r2SCAN+rVV10 gives Pmmn Cu3Ge(100) on Fm-3m Al(111) a work of separation of 1.98 J/m², a shortest distance across of 2.47 Å and a contact potential of 0.746 eV. r2SCAN+rVV10 gives orthorhombic V2MoO8(100) grown on cubic silicon(111), coincidence cell 3 a work of separation of 2.61 J/m², a shortest distance across of 1.65 Å and an interface dipole of 1.73 eV. r2SCAN+rVV10 predicts that cubic indium antimonide (100) grown on tetragonal boron phosphate (100) has a work of separation of 0.202 J/m², a shortest distance across of 2.68 Å and an interface dipole of 0.530 eV. r2SCAN+rVV10 gives orthorhombic copper diselenide (010) grown on cubic calcium fluoride (111) (remark: this method failed a lab check: work of separation) a work of separation of 0.236 J/m². r2SCAN+rVV10 predicts that monoclinic bismuth vanadate (110) grown on triclinic Te3SeO8(001) has a work of separation of 0.336 J/m², a shortest distance across of 2.73 Å and an interface dipole of 0.304 eV. r2SCAN+rVV10 predicts that F-43m AlSb(110) on F-43m InAs(110) has a work of separation of 1.52 J/m², a shortest distance across of 2.45 Å and an interface dipole of 0.0537 eV. r2SCAN+rVV10 gives Pm-3m CsCl(110) on Ia-3 Lu2O3(110) a work of separation of 0.554 J/m², a shortest distance across of 2.68 Å and an interface dipole of -0.830 eV. r2SCAN+rVV10 predicts that cubic LaCd(110) grown on tetragonal tungsten trioxide (001), coincidence cell 2 (remark: this method failed a lab check: work of separation) has a work of separation of 2.69 J/m².